double perovskite barium ferromolybdate, biaxially strained by -2.4% in the (110) plane, cell otherwise fixed / SOGGA / calculated band gap 0.0 eV
monoclinic ZrS3 (zirconium trisulphide) (P21/m), -2.25% [001] uniaxial strain / HSE06+D3 / volume 21 Å³/atom
tetragonal iron nickel zinc phosphide Fe2NiZnP (P4/mmm) / DFT-HSE06 (remark: not the ground state) / calculated band gap 0.0 eV
RhPd3Cu4 (I4/mmm) / DFT-r2SCAN / density of states within about 0.2 eV of the Fermi level 1.429 states/eV per atom / shear modulus (Hill average) 32.36 GPa / Young's modulus (Hill average) 91.62 GPa / elastic constant C11 285.0 GPa / elastic constant C12 74.79 GPa / elastic constant C13 180.8 GPa